Calculated properties

According to RPBE ΔSCF on r2SCAN+rVV10 geometries, a surface Rh atom (bonded to 9 Rh, and to C of the adsorbate; 0.1 Å above the adsorbate-free surface's top heavy atom; one of 5 alike) beside intact adsorbed dicobalt hexacarbonyl tert-butylacetylene on pristine rhodium (111) substrate (θ = 1.01 nm⁻²) (remark: its lab check passed, but had no case like this; partly dissociated, with a bond stretched by over 18%; at best metastable, as a reacted form is lower) has a Rh 3d5/2 binding energy (referenced to the Fermi level, calibrated to one measured line) of 307.22 eV and a ΔBE(Rh 3d5/2) vs. the substrate peak of 0.00 eV.